Simulation summary

We ran ωB97X-D3(BJ) on gaseous SiMe3(OAc)⁻ (doublet, anion of: (acetato)trimethylsilane) (remark: the ion is at best metastable) and found that its minimum bond angle θ(C–Si–O) is 90 °, its largest C–Si–O bond angle is 164 ° and its O–Si–O angle is 71 °.